Compound & Space group & Theory & Result \\
\hline
NiRh3Ir3 & P63/m & DFT-r2SCAN & mean Bader charge (Ni) 0.32 e; mean Bader charge (Rh) 0.04 e; mean Bader charge (Ir) -0.14 e \\
MgCa$_8$ & I4/mmm & DFT-r2SCAN & states at the Fermi level 1.05 per eV per atom \\
AuPt$_3$As$_8$ & R$\bar{3}$ & DFT-r2SCAN & unscreened plasma energy of free electrons 3.01 eV; least unscreened plasma energy over polarisations 2.84 eV; lowest plasmon 20.09 eV; sunlight absorbed by an opaque piece 50 %; daylight through a 10 nm film 16 %; width of hyperbolic range 0.00 eV \\
Tl$_4$FrCl$_5$ & Immm & r2SCAN+rVV10 shifted to the HSE06 gap & refractive index at long wavelengths 1.97; electronic permittivity 3.89; refractive index at 589 nm 2.04; birefringence at long wavelengths 0.021; birefringence at 589 nm 0.022; Abbe number 18 \\